Calculated properties

formula, case, theory, remark, barrier to polarisation reversal [meV per 4-atom cell]
"1L SnGeSSe (SnS-type, top Ge/S, bottom Sn/Se)", uniform polarization reversal at fixed lattice, r2SCAN+rVV10, not checked against measurements, 514.83
monolayer GeTe in the SnS structure, uniform polarization reversal at fixed lattice, r2SCAN+rVV10, not checked against measurements, 85.53